Simulation summary

* LaCd (110) [Pm-3m] on an InGaO3 (11-20) [P6_3/mmc] substrate: r2SCAN+rVV10 (remark: this method failed a lab check: work of separation) work of separation 2.50 J/m²
* Ni2In3 (0001) [P-3m1] on a Sb2S3 (100) [Pnma] substrate: r2SCAN+rVV10 (remark: this method failed a lab check: work of separation) work of separation 0.95 J/m²
* Zn0.8125Cd0.1875S0.625Te0.375–ZnSe heterointerface, coherently strained to (110)-oriented GaAs: HSE06 + spin-orbit coupling electron barrier from the first layer into the second 0.005 eV, hole barrier from the first layer into the second 0.439 eV, computed first layer's gap 1.874 eV, computed second layer's gap 2.318 eV
* K(110) on Sr-ended SrHfO3(101) (orthorhombic perovskite structure): r2SCAN+rVV10 (remark: this method failed a lab check: a work of adhesion's change between two substrates) work of separation 0.39 J/m², work of adhesion (at most twice the metal's surface energy) 0.26 J/m², contact angle 0 degrees
* RuO2 (110) [P4_2/mnm] on a CaAg (010) [Cmcm] substrate: r2SCAN+rVV10 work of separation 3.20 J/m², shortest distance across 2.16 Å, contact potential 2.74 eV
* crystalline V/a-HfO2 gate stack, with 2 interfacial O atoms per nm²: r2SCAN with HSE06 band edges (remark: a learned potential made the glass; doubtful) hole barrier 4.208 eV
* Al0.125Ga0.875As0.75Sb0.25–Ge heterointerface, coherently strained to (110)-oriented Ge: HSE06 + spin-orbit coupling hole barrier from the first layer into the second -0.236 eV, computed first layer's gap 1.107 eV, computed second layer's gap 0.716 eV
* crystalline V3ZrN4/a-Al2O3 gate stack: r2SCAN (remark: a learned potential made the glass; this method failed its lab check) effective work function 3.510 eV
* Pt (001) on diamond-structured C (110): r2SCAN+rVV10 with HSE06 band edges electron barrier 3.96 eV
* ZnS (110) [F-43m] on a Te (10-10) [P3_121] substrate: r2SCAN+rVV10 work of separation 0.22 J/m², shortest distance across 2.89 Å, interface dipole 0.46 eV
* Bi (0001) on BaO-terminated BaSnO3 (001): r2SCAN+rVV10 with HSE06 band edges electron barrier 0.47 eV
* BaBiO3 (10-1) [C2/m] on a CdSe (110) [F-43m] substrate: r2SCAN+rVV10 work of separation 0.80 J/m², shortest distance across 1.80 Å, interface dipole -0.34 eV
* Pt3Si on 6H-SiC(000-1): r2SCAN interface energy 0.44 J/m²
* a-Ga2O3–4H-SiC interface: dielectric-dependent PBE0 (remark: a learned potential made the glass) computed insulator gap 4.686 eV
* P21/m Ta2Se3(10-1) on I4/mmm Ca4As2O(001): r2SCAN+rVV10 (remark: this method failed a lab check: work of separation) work of separation 0.56 J/m²
* Nb3S4 (10-10) [P6_3/m] on an AgGaS2 (101) [I-42d] substrate: r2SCAN+rVV10 shortest distance across 2.41 Å, interface dipole -1.92 eV